Crystal  Symmetry  Case  Method  Result  expt.
FeP2S2  No. 14  -  DFT-r2SCAN  net magnetization 0.00 Bohr magnetons per atom  -
TiUO5  No. 4  -  r2SCAN+rVV10  net magnetization 0.00 Bohr magnetons per atom  -
NiU3O10  P-1  -  r2SCAN+U  ΔH_f -3.07 eV/atom  -
FeAg2LiF6  No. 225  -  DFT-HSE06  net magnetization 0.00 Bohr magnetons per atom  -
Rb4CdAs2  R-3m  -  DFT-HSE06  computed E_g^dir 1.30 eV  -
lead iodide  No. 205  -  DFT-HSE06  computed bandgap 2.86 eV  PbI2 (P-3m1): band gap = 2.6 eV (300 K)
Rb2TiVF6  C2/m  transition: Curie  r2SCAN+U fit to orders  Curie-Weiss temperature from energy mapping -636 K; width of the magnon spectrum from mapping the energies of magnetic orders onto a spin model 180 meV  -
CuCsO  No. 63  -  DFT-HSE06  computed E_g^dir 2.26 eV  -
Nb3Fe4KO12  No. 1  -  r2SCAN+U  mean atomic volume 12.9 Å³/atom  -
Al3Ni2Sc  No. 191  -  DFT-r2SCAN  ΔH_f -0.65 eV/atom  -
BaIr2Se4  P2/m  -  r2SCAN+rVV10  net magnetization 0.00 Bohr magnetons per atom  -
rhombohedral BiFeO3  R3c  -  r2SCAN with spin-orbit coupling in second variation  orbital magnetic moment of the most magnetic atom (r2SCAN) 0.014 μB  -
ZrNaK3O4  No. 215  -  DFT-HSE06  net magnetization 0.00 Bohr magnetons per atom  -
arsenic pentafluoride  No. 194  -  r2SCAN+D4  magnitude of the lattice energy 42.3 kJ/mol  -
NiNa3O3  No. 36  -  DFT-r2SCAN  crystal density 3.20 g cm⁻³; ΔE vs. competing phases 9 meV per atom; cohesive energy 3.72 eV/atom  -
Al2ScSi  No. 129  -  DFT-PBE  crystal density 3.13 g cm⁻³; cohesive energy 4.25 eV/atom; electronic DOS g(E_F) 0.33 per eV per atom  -